DFT results

Q: What does DFT (r2SCAN) give for the point defect Ti_i in zirconium disilicide [Cmcm] (remark: not checked against measurements)?
A: The solution energy of Ti relative to bulk Ti is 1.58 eV.